First-principles data

Formula & Symmetry & System & Functional & Remark & Result \\
\hline
ZrO2 & Pca21 & interstitial F & DD-RSH-CAM & the guest may have taken a host atom's site; this charge state isn't settled & d_min(F–Zr), q = +2 2.19 angstrom \\
ordered Hf0.5Zr0.5O2 & P21, no. 4 & point defect F(O), an ordered alloy, on the 2a site with 2 Zr + 1 Hf + 1 O neighbours at a mean 2.21 Å & HSE06 hybrid DFT & - & d_min(F–Zr), q = +1 2.16 angstrom; off-center displacement of F (charge state +1) 0.05 angstrom; d_min(F–Zr), q = 0 2.21 angstrom; off-center displacement of F (charge state 0) 0.02 angstrom; d_min(F–Zr), q = -1 2.15 angstrom; off-center displacement of F (charge state -1) 0.57 angstrom \\